First-principles data

Within r²SCAN, an O atom (bonded to 2 Ga and 1 Zn at 1.81 to 1.95 Å) in amorphous InGaZnO₄ cooled from the melt at 3 K/ps (quenched structure 1, no defects) (remark: such values missed their lab check; a learned potential made the glass) is found to have a C_Q (e²qQ/h) of ¹⁷O of 4.75 MHz and a ηQ of 0.78.